Calculations on the O PKA in InGaZnO₄ (IGZO) (layered, Ga/Zn-ordered structure, axes b < a < c, bonded to 2 Ga and 2 Zn, 182-atom cell at 0 K, kicked about 3° off [010], 33° from pointing at a bonded neighbour, on a line that passes 0.2 Å from the O atom 3.3 Å ahead, one trajectory after a recoil of 17.2 eV) with PBEsol on r2SCAN geometries (remark: not checked against measurements) yield a total formation energy of the relaxed residual defects of 5.18 eV. Calculations on the Mo PKA in MoS₂ (molybdenum(IV) sulfide) (2H polytype, bonded to 6 S, 150-atom cell at 0 K, at r2SCAN+rVV10's lattice, kicked along [1 -0.71 -0.29 -0.73], 24° from pointing at a bonded neighbour, on a line that passes 1.0 Å from the S atom 2.2 Å ahead) with r2SCAN molecular dynamics (remark: not checked against measurements; run without spin, though a magnetic state lies lower) yield a total formation energy of the relaxed defects left by a recoil of 20.6 eV of 8.67 eV. Calculations on the Ga PKA in GaN (gallium(III) nitride) (P6₃mc, #186) (wurtzite structure, bonded to 4 N, 192-atom cell at 0 K, kicked about 3° off [10-10], 59° from pointing at a bonded neighbour, on a line that passes 0.6 Å from the N atom 3.7 Å ahead, one trajectory after a recoil of 51.4 eV) with RPBE on r2SCAN geometries (remark: not checked against measurements) yield a total formation energy of the relaxed residual defects of 16.00 eV. Calculations on the As PKA in AlAs (aluminum arsenide) (F-43m, #216) (bonded to 4 Al, 144-atom cell at 0 K, kicked along [1 0.08 0.09], 55° from pointing at a bonded neighbour, on a line that passes 1.5 Å from the Al atom 4.5 Å ahead) with r2SCAN molecular dynamics (remark: not checked against measurements) yield a total formation energy of the relaxed defects left by a recoil of 14.3 eV of 7.83 eV. With r2SCAN, we obtain for a recoiling O atom in HfO2 (monoclinic baddeleyite structure, axes a < b < c, β = 99°, bonded to 4 Hf, 192-atom cell at 0 K, kicked along [-0.2 -0.29 -1], 33° from pointing at a bonded neighbour, on a line that passes 0.9 Å from the O atom 2.5 Å ahead, one trajectory after a recoil of 42.8 eV) (remark: not checked against measurements) a total formation energy of the relaxed residual defects of 5.73 eV. With r2SCAN molecular dynamics, we obtain for the B PKA in BN (boron nitride) (hexagonal BN structure, bonded to 3 N, 192-atom cell at 0 K, at r2SCAN+rVV10's lattice, kicked about 3° off [11-20], 33° from pointing at a bonded neighbour, on a line that passes 0.1 Å from the B atom 2.5 Å ahead) (remark: not checked against measurements) a total formation energy of the relaxed defects left by a recoil of 81 eV of 11.16 eV and a total formation energy of the relaxed defects left by a recoil of 88.7 eV of 17.05 eV. With HSE06 on r2SCAN geometries, we obtain for the Al PKA in AlSb (aluminum antimonide) (F-43m, #216) (bonded to 4 Sb, 144-atom cell at 0 K, kicked along [-1 -0.72 0.65], 11° from pointing at a bonded neighbour, on a line that passes 0.5 Å from the Sb atom 2.6 Å ahead, one trajectory after a recoil of 18.8 eV) (remark: not checked against measurements; run without spin, though a magnetic state lies lower) a total formation energy of the relaxed residual defects of 4.84 eV. Calculations on the Se PKA in WSe₂ (tungsten diselenide) (2H polytype, bonded to 3 W, 150-atom cell at 0 K, at r2SCAN+rVV10's lattice, kicked about 3° off [000-1], 128° from pointing at a bonded neighbour, on a line that passes 0.2 Å from the W atom 4.9 Å ahead, one trajectory after a recoil of 46.9 eV) with r2SCAN (remark: not checked against measurements; run without spin, though a magnetic state lies lower) yield a total formation energy of the relaxed residual defects of 8.13 eV.